Simulation summary

trigonal thallium nickel palladium selenide Tl2NiPd3Se6 (P-3m1); r2SCAN; energy separation between the two highest valence bands: 0.51 eV
rhombohedral rubidium lanthanum scandium selenide Rb4La3ScSe8 (R-3m); r2SCAN+rVV10; energy separation between the two highest valence bands: 0.00 eV
monoclinic As2CuO7Sc (C2); r2SCAN; energy separation between the two highest valence bands: 0.59 eV
monoclinic MgS4Sb2 (C2/m); r2SCAN+rVV10; energy separation between the two highest valence bands: 0.30 eV
sanmartinite (O4WZn); r2SCAN; energy separation between the two highest valence bands: 0.04 eV
Li3In(AsO4)2 (C2/m); r2SCAN; energy separation between the two highest valence bands: 0.42 eV
cubic potassium barium iridium hydride KBaIrH6 (F-43m); r2SCAN; energy separation between the two highest valence bands: 0.00 eV
orthorhombic C7H8OS2 (Pca21); r2SCAN+rVV10; energy separation between the two highest valence bands: 0.00 eV
NaBa2AcSe4 (P2/m); r2SCAN+rVV10; energy separation between the two highest valence bands: 0.00 eV
tetragonal rubidium rhenium oxide RbReO4 (I41/a); r2SCAN; energy separation between the two highest valence bands: 0.00 eV
monoclinic Cl4Hg2K2O3S (P21/m); r2SCAN; energy separation between the two highest valence bands: 0.00 eV
monoclinic In2O8Si2Sr (P21/c); r2SCAN; energy separation between the two highest valence bands: 0.00 eV
monoclinic cesium thallium lead sulfide CsTlPbS2 (C2/m); r2SCAN+rVV10; energy separation between the two highest valence bands: 0.18 eV
orthorhombic As2O12Zn7 (Imma); r2SCAN; energy separation between the two highest valence bands: 0.17 eV
monoclinic C2H8N8O6Sr (C2/c); r2SCAN+rVV10; energy separation between the two highest valence bands: 0.00 eV
triclinic C14H16N2O (P-1); r2SCAN+rVV10; energy separation between the two highest valence bands: 0.14 eV